Calculated properties

| compound | symmetry | system | theory | result |
|---|---|---|---|---|
| orthorhombic Hf<sub>2</sub>CrN<sub>3</sub> (hafnium chromium nitride) | Immm | - | r2SCAN meta-GGA | near-Fermi-level density of states (DOS, window half-width ≈ 0.2 eV) 0.246 states/eV per atom; spin polarization near the Fermi level -10.25 %; largest local spin magnetic moment μ<sub>spin</sub> 2.697 μB |
| tetragonal ordered Ba<sub>0.5</sub>Ca<sub>0.5</sub> | P4/nmm | (001) facet, 9.0-Å-thick slab | GGA-PBEsol | near-Fermi-level density of states (DOS, window half-width ≈ 0.2 eV) 1.746 states/eV per atom |
| half-Heusler HfRuSb | - | (110) facet, 17.7-Å-thick slab | GGA-PBEsol | near-Fermi-level density of states (DOS, window half-width ≈ 0.2 eV) 1.069 states/eV per atom |
| hexagonal Sr-Pt-Zn compound SrPtZn | P-62m | (10-10) facet, 12.5-Å-thick slab | DFT-LDA | near-Fermi-level density of states (DOS, window half-width ≈ 0.2 eV) 0.314 states/eV per atom |
| tetragonal Ta-Rh compound TaRh<sub>2</sub> | I4<sub>1</sub>/amd | (101) facet, 7.6-Å-thick slab | HSE06 hybrid DFT | near-Fermi-level density of states (DOS, window half-width ≈ 0.2 eV) 0.498 states/eV per atom |
| Ti2TaNi2Al5 | P4/mbm | (100) surface, 17.2 Å film | GGA-PBEsol | near-Fermi-level density of states (DOS, window half-width ≈ 0.2 eV) 0.618 states/eV per atom |
| monoclinic ZrTiN (zirconium titanium nitride) | C2/m | (001) facet, 4.9-Å-thick slab | vdW-DF-C09 | near-Fermi-level density of states (DOS, window half-width ≈ 0.2 eV) 1.247 states/eV per atom |
| FeCo4Pt | P6/mmm | (10-10) surface, 13.8 Å film | BEEF-vdW | near-Fermi-level density of states (DOS, window half-width ≈ 0.2 eV) 0.881 states/eV per atom; spin polarization near the Fermi level -67.03 %; largest local spin magnetic moment μ<sub>spin</sub> 2.703 μB |
| monoclinic ordered W<sub>0.5</sub>Mo<sub>0.5</sub>Si<sub>0.5</sub>Ge<sub>1.5</sub> | Cm | (010) facet, 8.2-Å-thick slab | HSE06 hybrid DFT | near-Fermi-level density of states (DOS, window half-width ≈ 0.2 eV) 0.476 states/eV per atom |
| monoclinic ordered Hf<sub>0.5</sub>Zr<sub>0.5</sub>TaSe<sub>4</sub> | C2/m | nanosheet, 2 monolayers | r2SCAN+D3(BJ) | near-Fermi-level density of states (DOS, window half-width ≈ 0.2 eV) 0.364 states/eV per atom |
| rhombohedral Ni-Cu-Al compound NiCu<sub>4</sub>Al<sub>2</sub> | R3m | (11-20) facet, 6.6-Å-thick slab | r2SCAN+rVV10 | near-Fermi-level density of states (DOS, window half-width ≈ 0.2 eV) 0.433 states/eV per atom |
| Ti4VN4 | I4/m | (001) surface, 6.3 Å film | r2SCAN meta-GGA | near-Fermi-level density of states (DOS, window half-width ≈ 0.2 eV) 0.398 states/eV per atom; spin polarization near the Fermi level 11.90 %; largest local spin magnetic moment μ<sub>spin</sub> 1.456 μB |